## (100) orthorhombic Ga₂AlN₂P surface (#44), 6.8 Å film
r2SCAN meta-GGA results
theoretical lowest direct bandgap: 2.349 eV